Calculated properties

We ran HSE06 on C26H20FeN10O4S2 [P-1, No. 2] and found that its computed least direct gap is 1.82 eV. When La3Au4Zn2 [Amm2] is calculated with r2SCAN, the mean Bader charge (La) is 1.56 e, the mean Bader charge (Au) is -1.18 e and the mean Bader charge (Zn) is 0.02 e. When Yb2Pd2In [P4/mbm] is calculated with r2SCAN, the reflectance (450 nm) is 51 %, the reflectance (550 nm) is 65 %, the reflectance (633 nm) is 65 % and the reflectance (650 nm) is 64 %. When BaBe13 [Fm-3c, No. 226] is calculated with r2SCAN, the states at the Fermi level is 0.11 per eV per atom.